Compound & Case & Theory & Remark & Result \\
\hline
free-standing (101) slab of polar orthorhombic (Pca21) HfO₂ with 8 cation layers & P along [001], double-sided H₂O adsorption (1 per face) with 1 H⁺ removed at P+ and re-adsorbed at P−, all per 36 Å² cell & LDA on r2SCAN+rVV10 geometries & not checked against measurements; the bare film is only metastable & total adsorption energy E_ads of H₂O per cell, referenced to the clean film (negative = exothermic) -5.732 eV \\
free-standing (010) slab of polar orthorhombic (Pca21) ZrO₂ with 6 cation layers & polar axis [001], H₂O-covered surfaces (1 H₂O/27 Å² each) & one-shot HSE06 on r2SCAN+rVV10 orbitals and geometries & the same calculation in r2SCAN+rVV10 missed its lab check; the bare film is only metastable & ΔE_ads per H₂O vs. the bare slab (exothermic if negative) -1.663 eV \\
free-standing (101) slab of polar orthorhombic (Pca21) Hf₀.₅Zr₀.₅O₂ with 8 cation layers & polar c axis, alternate Hf and Zr layers, under +3% biaxial strain, OH⁻/H⁺ capping, 1 of each per 39 Å² cell, OH⁻ on the positive face and H⁺ on the negative face & one-shot HSE06 on r2SCAN+rVV10 orbitals and geometries & not checked against measurements; includes the effect of the field from its faces' net charge; the bare film is only metastable & energy of reaction of the pristine film with H₂O, per charge pair formed on its faces (negative if exothermic) -2.188 eV \\